DFT results

crystal; symmetry; functional; result
Y2Pt3Zn; P63/mmc; r²SCAN; "principal EFG component V_zz at the Pt site -20.1 ×10²¹ V/m²; Pt-site field-gradient asymmetry parameter 0.74"
thallium gold chloride (TlAuCl2); R-3m, rhombohedral; r2SCAN+rVV10; "principal EFG component V_zz at the Au site -35.1 ×10²¹ V/m²; Au-site field-gradient asymmetry parameter 0.00; absolute value of eQV_zz/h at the gold nucleus 465 MHz; highest NQR transition frequency for Au 232 MHz"
Sc4Ir2Cu3; P-3m1; r²SCAN; "principal EFG component V_zz at the Ir site -20.8 ×10²¹ V/m²; Ir-site field-gradient asymmetry parameter 0.00; absolute value of eQV_zz/h at the iridium nucleus 411 MHz; highest NQR transition frequency for Ir 205 MHz"
FrCdAuS2; Cmme; r2SCAN+rVV10; "principal EFG component V_zz at the Au site -53.5 ×10²¹ V/m²; Au-site field-gradient asymmetry parameter 0.40"
Zr-Au-Zn compound Zr5AuZn4; P4/mmm, tetragonal; r²SCAN; "principal EFG component V_zz at the Au site -17.2 ×10²¹ V/m²; Au-site field-gradient asymmetry parameter 0.00; absolute value of eQV_zz/h at the gold nucleus 227 MHz; highest NQR transition frequency for Au 114 MHz"
EuIr2Si2; I4/mmm; r²SCAN; "principal EFG component V_zz at the Ir site 0.44 ×10²¹ V/m²; Ir-site field-gradient asymmetry parameter 0.42"
AuPO4; C2/c, monoclinic; r²SCAN; "principal EFG component V_zz at the Au site -5.58 ×10²¹ V/m²; Au-site field-gradient asymmetry parameter 0.86; absolute value of eQV_zz/h at the gold nucleus 73.9 MHz; highest NQR transition frequency for Au 41.2 MHz"
Au-In compound AuIn; Cmcm, orthorhombic; r²SCAN; "principal EFG component V_zz at the Au site 14.8 ×10²¹ V/m²; Au-site field-gradient asymmetry parameter 0.06; absolute value of eQV_zz/h at the gold nucleus 195 MHz; highest NQR transition frequency for Au 97.6 MHz"